Simulation summary

Formula & Space group & Method & Energy of formation [eV/atom] \\
\hline
AgBr$_{6}$Se$_{2}$ & P$\bar{1}$ & r2SCAN+rVV10 & -0.17 \\